Calculated properties

At the r2SCAN+U level, BiVO<sub>3</sub> (space group P2<sub>1</sub>/c, no. 14) shows a bismuth 6s occupation number per atom of 1.8, a band center ε_6s − E<sub>VBM</sub> of occupied Bi states of -9.80 eV, a bismuth 6p occupation number per atom of 1.3, a band center ε_6p − E<sub>VBM</sub> of occupied Bi states of -5.54 eV, a vanadium 3d occupation number per atom of 3.1 and a band center ε_3d − E<sub>VBM</sub> of occupied V states of -2.56 eV.

At the r2SCAN+rVV10 shifted to the HSE06 gap level, InS (indium monosulfide) (space group P6<sub>3</sub>/mmc, no. 194) shows a real part of the refractive index at 589 nm with the electric field perpendicular to c of 2.69 and a RI at 589 nm (along c) of 2.93.